First-principles data

PET-MAD-S 1.6+D3(BJ) (machine-learned potential) gives BeHg3Zn2Te6 in Cm (remark: without LO-TO splitting) a highest phonon wavenumber at q = 0 (without LO–TO splitting) of 427 cm^-1.
PBEsol gives Ni6As2P in P-6 ((0001) biaxial strain, ε = +1.5%) a volume of 11.8 Å³ per atom.